Within WC, monoclinic Cu₃Ni₃Sn₂ (Pm, #6) is found to have an average DOS within approximately ±0.4 eV of the Fermi level of 0.534 states/eV per atom.

Within DFT (PBEsol), hexagonal B₂Nb is found to have an average DOS within approximately ±0.4 eV of the Fermi level of 0.321 states/eV per atom.

Fe5CuPd2N2 (I4/mmm) was studied in DFT (PBE), where its average DOS within approximately ±0.4 eV of the Fermi level equals 0.786 states/eV per atom, its electron spin polarization in an energy window around EF equals -64.44 %, its highest spin moment of any atom equals 2.623 μB and its mixing energy relative to Cu₃PdN and Fe₃PdN in the Pm3̄m structure equals 10.62 meV atom⁻¹.

Within rev-vdW-DF2, orthorhombic C₇Nb₄PTa₄ (Imm2, #44) is found to have an average DOS within approximately ±0.4 eV of the Fermi level of 0.687 states/eV per atom.